crystal  symmetry  case  method  remark  result
B2 CoGa  Pm-3m  Hg substituting for Ga, 1 in 16  AM05  -  density of states within about 0.4 eV of the Fermi level 0.615 states/eV per atom
LaY₃Lu₄O₁₂  Pm, no. 6  -  WC  doubtful: it includes the strain energy of another functional's geometry  energy of mixing from LaLuO3 and YLuO3 in the Pnma structure 6.405 meV/atom